{"compound": "I4/mmm PbF4(001) on P63/mmc Zr2N2S(0001)", "method": "r²SCAN+rVV10", "work of separation W_sep [J m⁻²]": 0.995, "shortest interatomic distance across the interface [Å]": 1.93, "potential step due to the interface dipole [eV]": 3.07}